Crystal	Symmetry	Functional	Result
ordered In0.4Sc0.6N	C2/m, no. 12	PET-MAD-S 1.6 (machine-learned potential)	volume per atom 11.8 Å³ per atom
SnPbZn2SeTe3	Pm, no. 6	DFT-HSE06	formation energy per atom -0.45 eV atom⁻¹